Simulation summary

binary-encounter-Bethe (BEB) theory on G0W0 levels//ωB97X-D3(BJ) predicts that gaseous GaMeI (name: iodo(methyl)gallium) (remark: this method missed its lab check) has a σ_max (total electron-impact ionization) of 12.4 Å².

binary-encounter-Bethe (BEB) theory on G0W0 levels//ωB97X-D3(BJ) gives gaseous Hdmamp (name: 1-dimethylamino-2-methyl-2-propanol) (remark: this method missed its lab check) a σ_max (total electron-impact ionization) of 21.7 Å².

binary-encounter-Bethe (BEB) theory on G0W0 levels//ωB97X-D3(BJ) predicts that gaseous SiI(NMe2) (name: (dimethylamido)iodosilicon) (remark: this method missed its lab check) has a σ_max (total electron-impact ionization) of 17.6 Å².

binary-encounter-Bethe (BEB) theory on G0W0 levels//ωB97X-D3(BJ) gives gaseous W(O)H (name: hydridooxotungsten) (remark: not checked against measurements) a σ_max (total electron-impact ionization) of 7.75 Å² and an incident electron energy at maximum ionization cross section of 72 eV.

binary-encounter-Bethe (BEB) theory on G0W0 levels//ωB97X-D3(BJ) predicts that gaseous GaMe(OSiMe3) (name: methyl(trimethylsiloxo)gallium) (remark: this method missed its lab check) has a σ_max (total electron-impact ionization) of 21.4 Å².

binary-encounter-Bethe (BEB) theory on G0W0 levels//ωB97X-D3(BJ) predicts that gaseous Ti(OEt)4 (name: tetraethoxotitanium) (remark: not checked against measurements) has a σ_max (total electron-impact ionization) of 34.9 Å² and an incident electron energy at maximum ionization cross section of 80 eV.

binary-encounter-Bethe (BEB) theory on Hartree-Fock orbitals with an ωB97M-V threshold predicts that gaseous MoCl5(SMe) (name: pentachloro(methanethiolato)molybdenum) (remark: not checked against measurements; its ionization threshold is unsure; spin-contaminated) has a σ_max (total electron-impact ionization) of 24.7 Å².

binary-encounter-Bethe (BEB) theory on Hartree-Fock orbitals with an ωB97M-V threshold predicts that gaseous Si(CF3)Cl3 (name: trichloro(trifluoromethyl)silane) (remark: this method missed its lab check) has a σ_max (total electron-impact ionization) of 14.4 Å².